First-principles data

HoSeF (Pnma) / rev-vdW-DF2 / ω<sub>max</sub>(Γ) without LO-TO splitting: 466 1/cm